Simulation summary

LiBaP in P6_3/mmc / r2SCAN / heat of formation -1.1 eV per atom